DFT results

With HSE06+D3, we obtain for Sn4HfS4Se6 in P3m1 (on the lattice of Sn4GeS4Se6) a mean distance to the nearest neighbour of 2.613 Å and a mean distance from the Hf site to its 6 nearest neighbours of 2.601 Å.

With r²SCAN, we obtain for CaInF6 in Fm-3m (+3% biaxial strain in the (001) plane, other dimensions held) a mean distance to the nearest neighbour of 2.114 Å, a shortest distance from Ca to its first shell of neighbours of 2.250 Å and a longest distance from Ca to its first shell of neighbours of 2.339 Å.

With r²SCAN, we obtain for SnSb3 in Pmm2 (remark: doubtful: two programs disagree under PBEsol) a mean distance to the nearest neighbour of 2.915 Å.

With r²SCAN, we obtain for hexagonal Ca2AgHgAs2 in P-6m2, #187 (using the Ca2AgAuAs2 cell parameters) a mean distance to the nearest neighbour of 2.770 Å and a mean distance from the Hg site to its 3 nearest neighbours of 2.559 Å.

With r²SCAN, we obtain for orthorhombic V3B4 in Immm, #71 (+3% shear deformation between [001] and [010]) a mean distance to the nearest neighbour of 1.944 Å, a shortest distance from V to its first shell of neighbours of 2.186 Å and a longest distance from V to its first shell of neighbours of 2.381 Å.

Calculations on D022 TaPd3 in I4/mmm (+1% biaxial strain in the (110) plane, other dimensions held) with r²SCAN yield a mean distance to the nearest neighbour of 2.759 Å, a shortest distance from Pd to its first shell of neighbours of 2.759 Å and a longest distance from Pd to its first shell of neighbours of 2.818 Å.

Calculations on rhombohedral magnesium scandium sulfide in R-3m, #166 (+5.4% shear deformation between [11-20] and [1-100]) with r2SCAN+D3(BJ) yield a mean distance to the nearest neighbour of 2.413 Å, a shortest distance from S to its first shell of neighbours of 2.341 Å and a longest distance from S to its first shell of neighbours of 2.477 Å.

With r²SCAN, we obtain for cubic CuRh2S4 in Fd-3m, #227 (using the CuRh2Se4 cell parameters) a mean distance to the nearest neighbour of 2.450 Å and a mean distance from the S site to its 4 nearest neighbours of 2.453 Å.

With HSE06, we obtain for tetragonal CdSiN2 in I-42d, #122 (biaxially strained by +2.4% in the (001) plane, cell otherwise fixed) a mean distance to the nearest neighbour of 1.909 Å, a shortest distance from Cd to its first shell of neighbours of 2.331 Å and a longest distance from Cd to its first shell of neighbours of 2.331 Å.

With r²SCAN, we obtain for In5N4P in R3m (+2% uniaxial strain along [11-20], other dimensions held) a mean distance to the nearest neighbour of 2.207 Å, a shortest distance from N to its first shell of neighbours of 2.156 Å and a longest distance from N to its first shell of neighbours of 2.233 Å.

With PBEsol, we obtain for orthorhombic PVO4 in Cmcm, #63 (90° spiral magnetic order) a mean distance to the nearest neighbour of 1.607 Å.

With r²SCAN, we obtain for LaScOSe2 in P4/nmm (on the lattice of LaInOSe2) a mean distance to the nearest neighbour of 2.491 Å and a mean distance from the Sc site to its 6 nearest neighbours of 2.825 Å.